Computed values

Fe5Co2Pt (space group R3m) by r²SCAN -> density of states within about 0.2 eV of the Fermi level 0.559 states/eV per atom, spin polarisation near the Fermi level -51.05 %, largest spin moment on one atom 3.085 μB